DFT results

CrAu4Zn3 (No. 166); DFT-r2SCAN; N(EF) 0.28 per eV per atom